First-principles data

Calculations on La4S2TeSeH4 in C2/m, no. 12 with r2SCAN+D3(BJ)-ATM yield a min. optical phonon freq. at Γ (imag. as negative) of 83.39 cm^-1, an average electronic part of the relative permittivity of 7.366 and a mean long-wavelength refractive index of 2.714.
With PET-MAD-S 1.6 (machine-learned potential), we obtain for Sc4YLa3Sb4 in I4mm, no. 107 (shear strain of +3.6% between the [001] and [100] directions) a min. optical phonon freq. at Γ (imag. as negative) of 68.79 cm^-1.
Calculations on ZnSc2C in P63/mmc, no. 194 with PET-OMat-S (machine-learned potential) yield a min. optical phonon freq. at Γ (imag. as negative) of 46.59 cm^-1.
Calculations on MgCaLi2Br4Cl2 in P1, no. 1 (+1% uniaxial strain parallel to [010]) with DFT-r2SCAN yield a min. optical phonon freq. at Γ (imag. as negative) of 59.54 cm^-1, an average electronic part of the relative permittivity of 3.034 and a mean long-wavelength refractive index of 1.742.
Calculations on WVSb4 in Cm, no. 8 with DFT-PBEsol yield a min. optical phonon freq. at Γ (imag. as negative) of 91.50 cm^-1.
With GFN1-xTB (tight binding), we obtain for Si3C in P-3m1, no. 164 a min. optical phonon freq. at Γ (imag. as negative) of 48.94 cm^-1.
With PET-MAD-S 1.6 (machine-learned potential), we obtain for Ra2YMoO6 in Fm-3m (-0.75% biaxial strain in the (001) plane) a min. optical phonon freq. at Γ (imag. as negative) of 65.64 cm^-1.
With DFT-HSE06, we obtain for LiIn2SbTe2 in I-4m2 (-1.5% biaxial strain in the (110) plane) a min. optical phonon freq. at Γ (imag. as negative) of 40.56 cm^-1.
With DFT-r2SCAN, we obtain for Co2WTa3 in Fmm2, no. 42 (-1.5% biaxial strain parallel to (001)) a min. optical phonon freq. at Γ (imag. as negative) of 92.73 cm^-1.
Calculations on BaAu2ZnGa in I-4m2 with PET-OMat-S (machine-learned potential) yield a min. optical phonon freq. at Γ (imag. as negative) of 48.99 cm^-1.
With DFT-HSE06, we obtain for NbTiPb2O6 in P4/mmm, no. 123 a min. optical phonon freq. at Γ (imag. as negative) of -46.13 cm^-1.
Calculations on MoOBr2I2 in C2/m, no. 12 (+1.5% (001) biaxial strain, out-of-plane dimension fixed) with r2SCAN+rVV10 yield a min. optical phonon freq. at Γ (imag. as negative) of -184.6 cm^-1.
Calculations on GaLuB2O6 in R-3, no. 148 with DFT-r2SCAN yield a min. optical phonon freq. at Γ (imag. as negative) of 136.1 cm^-1, an average κL at 300 K of 10.35 W/m·K, a lattice thermal conductivity perpendicular to the c axis at 300 K of 10.49 W/m·K, a lattice thermal conductivity in the c direction at 300 K of 10.06 W/m·K and an isotropic average of the lattice thermal conductivity tensor at 300 K in the absence of isotopic disorder of 10.47 W/m·K.
Calculations on SnTe (tin(II) telluride) in Pnma, no. 62 (-1% biaxial strain parallel to (100)) with r2SCAN+rVV10 yield a min. optical phonon freq. at Γ (imag. as negative) of 20.61 cm^-1.
With DFT-HSE06, we obtain for Ti2ZnN in P63/mmc a min. optical phonon freq. at Γ (imag. as negative) of 86.45 cm^-1.
Calculations on CdMgSeS in Pmm2, no. 25 with DFT-HSE06 yield a min. optical phonon freq. at Γ (imag. as negative) of 39.43 cm^-1.